- clean (110) surface of tungsten, reaction [C2H3O2]* + MoF6 → F* + [C2H3O2]MoF5* at a full inhibitor layer of acetic acid (bound by AcOH → C2H3O2* + ½ H2; 7.4 per nm²), 1.48 nm² cell, gas at 10 Pa: transition-state theory on optB88-vdW//r2SCAN+rVV10 (remark: not checked against measurements; each molecule is taken to wait as the bound ion; the adsorbed precursor is ionized, so this holds only at about one per cell; with estimated vibrations) Arrhenius activation energy of the reaction from the adsorbed state (400 °C) 3.45 eV, log10 of the rate constant of the reaction from the adsorbed state in s⁻¹ (400 °C) -13.8
- OH-terminated amorphous SiO<sub>2</sub> (4.1 OH nm⁻²), reaction O-H* + Mo(NtBu)2(NMe2)2 → O-Mo(NtBu)2(NMe2)* + HNMe2 (Mo(NtBu)2(NMe2)2 = bis(tert-butylimido)bis(dimethylamido)molybdenum) at a full inhibitor layer of acetic acid (bound by AcOH + OH* → C2H3O2* + H2O; 3.4 per nm²), 1.45 nm² cell, gas at 10 Pa: transition-state theory on ωB97M-V//r2SCAN+rVV10 (remark: not checked against measurements; an unconfirmed saddle; one patch of a glass that a learned potential made; the slab has a lower form; with estimated vibrations) Arrhenius activation energy of the reaction from the adsorbed state (250 °C) 0.61 eV, log10 of the rate constant of the reaction from the adsorbed state in s⁻¹ (250 °C) 5.6, log10 of the reaction probability per collision (250 °C) -6.5
- amorphous Si3N4 with 4.3 NH2 and 4.3 NH per nm², carrying the product of N-H* + Mo(NtBu)2(NMe2)2 → N-Mo(NtBu)2(NMe2)* + HNMe2, reaction Mo(NtBu)2(NMe2)* + H2 → MoH(NtBu)2* + HNMe2, 2.33 nm² cell, gas at 10 Pa: transition-state theory on ωB97M-V//r2SCAN+rVV10 (remark: not checked against measurements; its edge-sharing tetrahedra may be unusually reactive; one patch of a glass that a learned potential made; the adsorbed and transition states count from slightly different forms of the surface; the reference surface relaxed to a lower form; the slab has a lower form) Arrhenius activation energy of the reaction from the adsorbed state (250 °C) 1.47 eV, log10 of the rate constant of the reaction from the adsorbed state in s⁻¹ (250 °C) -4.1
- OH-terminated amorphous Al<sub>2</sub>O<sub>3</sub> (7.2 OH nm⁻²), reaction [C4H12NSi]* + Mo(PhEt)2 → [C4H12NSi]Mo(PhEt)* + PhEt (Mo(PhEt)2 = bis(ethylbenzene)molybdenum) at a full inhibitor layer of bis(dimethylamino)dimethylsilane (bound by SiMe2(NMe2)2 + H* → SiC4H12N* + C2H7N; 1.8 per nm²), 1.11 nm² cell, gas at 10 Pa: transition-state theory on rev-vdW-DF2//r2SCAN+rVV10 (remark: not checked against measurements; crowded by its periodic images; from a constrained structure, not a true saddle; one patch of a glass that a learned potential made; the slab has a lower form; with estimated vibrations) Arrhenius activation energy of the reaction from the adsorbed state (250 °C) 2.03 eV, log10 of the rate constant of the reaction from the adsorbed state in s⁻¹ (250 °C) -7.4